Q: What does LAK on r2SCAN geometries give for an O atom (bonded to 1 In, 1 Ga and 1 Zn; 3.67 Å from the defect) at interstitial H (charge -1; as a hydroxyl; nearest metals Ga at 2.4 Å, Zn at 2.6 Å, In at 2.8 Å, Zn at 3.3 Å and Zn at 3.4 Å) in low-density a-InGaZnO4 model with ρ = 4.75 g·cm⁻³ (remark: such values missed their lab check; a learned potential made the glass; metals trap two of the electrons, and in HSE06 such forms are almost never as stable as charge +1; includes a lasting rearrangement of the glass)?
A: The nuclear quadrupole coupling constant C_Q of ¹⁷O is 4.18 MHz.